Crystal  Space group  System  Theory  Result
UReB4  Cmmm  Hf_{U}, site fraction 1/4  PBEsol  substitution energy -0.13 eV
Hf3Zr2C2N3  Cm  N_{C}^{×} (next to 6 Hf), supercell size: 30 atoms, reference: pure elements  PBEsol  defect formation energy -1.69 eV
SnSi3  Pm  -  PBEsol  mean density of states in a window of roughly ±0.4 eV centred on E_F 0.150 states/eV per atom
Nb6InGa  Pm-3  -  PET-MAD-S 1.6 (machine-learned potential)  bulk modulus K 150 GPa
Li2MgCl4  Cmmm  Zn_{Mg}, site fraction 1/4  r2SCAN  substitution energy 2.48 eV
Mg2LaSnGe  -  (100) surface slab, ~9 Å thick  PBEsol  mean density of states in a window of roughly ±0.2 eV centred on E_F 0.660 states/eV per atom
TiAu3Zn2  P4/mmm  (110) slab, film 6.5 angstroms in thickness  PBEsol+DMFT  maximum long-time d-shell magnetic moment in the paramagnetic phase 0.737 Bohr magnetons; max. instantaneous d moment 1.799 Bohr magnetons; m*/m_band 1.448
ScZrZn2  Fm-3m  (110) slab, film 7.0 angstroms in thickness  HSE12s+SOC  WF 4.09 eV